DFT results

CdAl2SnO6 (P-3m1), +0.75% biaxial strain in the (0001) plane by r²SCAN+D3(BJ) => lattice constant a 3.178 Å, density 5.513 g/cm³, mean distance to the nearest neighbour 1.909 Å, shortest distance from Al to its first shell of neighbours 1.696 Å, longest distance from Al to its first shell of neighbours 1.894 Å
BaAg2TiSe4 (I222), +2% biaxial strain in the (001) plane by PBEsol => longest distance from Se to its first shell of neighbours 2.542 Å, strain normal to the (001) plane -1.772 %
ordered AlSe0.5S0.5 (P6_3mc) by HSE06@PBE => calculated band gap 1.92 eV
CuZnNI (R3m) by r2SCAN => density 6.587 g/cm³, mean distance to the nearest neighbour 2.301 Å, lattice constant a 3.393 Å, lattice constant c 20.47 Å, mean distance from the Cu site to its 3 nearest neighbours 2.283 Å
Cu2O (Pn-3m), +1.5% biaxial strain in the (001) plane by PET-OMat-S (machine-learned potential) => lowest optical phonon at the zone centre (negative if imaginary) 40.40 cm⁻¹
SnSi3CGe3 (R3m) by GFN1-xTB (tight binding) => elastic constant C44 22.65 GPa, Poisson's ratio (Hill average) 0.366, Vickers hardness (empirical estimate) 4.036 GPa, longitudinal speed of sound in a polycrystal 5.348 km/s, transverse speed of sound in a polycrystal 2.459 km/s, elastic Debye temperature 302.3 K
CoPd (P-6m2), +1.5% uniaxial strain along [0001] by r2SCAN => volume 13.2 Å³ per atom
NaLiVNbS6 (R3) by MACE-MPA-0 (machine-learned potential) => volume 21.7 Å³ per atom
CdSn2O3 (P4/nmm) by rev-vdW-DF2 => formation energy -1.17 eV per atom
NiS (Fm-3m), +4.5% uniaxial strain along [111], other dimensions held by PBE => magnetic moment 0.00 μB per atom
Cr2CoTl (Fm-3m) by SevenNet-l3i5 (machine-learned potential) (remark: without LO-TO splitting) => highest zone-center phonon 231 cm⁻¹
alpha′-Ag3In (Pm-3m), +1.6% biaxial strain in the (111) plane by PET-OMAD-S (machine-learned potential) => lowest optical phonon at the zone centre (negative if imaginary) 87.38 cm⁻¹
ReMoS4, two-dimensional crystal by PBEsol => formation energy -0.67 eV per atom
LiFePO4 (Fdd2) by r2SCAN => largest spin moment on one atom 3.651 μB; vs measured: LiFePO4 (olivine, Pnma): ordered moment = 3.8 μB (for Fe, neutron diffraction)
SnSi3C2Ge2 (P3m1) by LDA => volume 16.5 Å³ per atom
Sn2V4C3Ge3 (P3m1) by rev-vdW-DF2 => magnetic moment 0.22 μB per atom